Simulation summary

crystal  space group  functional  remark  highest zone-center phonon frequency [cm-1]
AgH6InRu  P312  DFT-r2SCAN  without LO-TO splitting  1817